formula; space group; case; theory; remark; electron work function [eV]
HfTaC2; P4/nmm; (100) surface, 9.6 Å film; HSE06 hybrid DFT; -; 3.61
Hf2IrAl3; P63/mmc; (10-10) surface, 13.5 Å film; GGA-PBEsol; -; 3.87
tetragonal InZnZr2; P4/mmm; (110) surface, 6.4 Å film; DFT-LDA; -; 3.44
Mg8Ag2In; Imm2; (010) surface, 21.3 Å film; DFT-LDA; -; 3.35
SnW2S4Se2; -; Cl substitutional on Se (Cl_Se) (next to 1 Sn and 2 W) in a sheet, 16.7% Cl; DFT-LDA; doubtful; 5.24
GeC; P2/m; sheet, 1 layer; DFT-LDA; -; 4.60
tetragonal MoW6; I4/mmm; (001) surface, 11.0 Å film; GGA-PBEsol; -; 4.23
tetragonal V2WO6; P4_2/mnm; (100) surface, 7.0 Å film; r2SCAN meta-GGA; doubtful: the run may have ended in a false, metastable or unconverged electronic or spin state; 5.49
MnTa; -; (110)-oriented film, about 13 Å thick; rMS-RPBEl; -; 4.56
In2Sc3Se6; -; (010)-oriented film, about 12 Å thick (on the ordered crystal's own axes); HISS+SOC; -; 5.25
TaCoAl2; P4/mmm; (110) surface, 6.0 Å film; GGA-PBEsol; -; 4.51
monoclinic Y4SrSe5; C2/m; (100) surface, 11.8 Å film; HSE06 hybrid DFT; -; 3.18